Computed values

* MgGeN2 (space group P3m1), (11-20) surface, 6.4 Å film: RPBE (remark: doubtful: it includes the strain energy of another functional's geometry) surface energy 1.00 J/m2
* Sn3Ge5S4Se4 (space group Pm, no. 6), atomically thin sheet, 1-layer-thick film: rev-vdW-DF2 (remark: doubtful) ionization energy 4.91 eV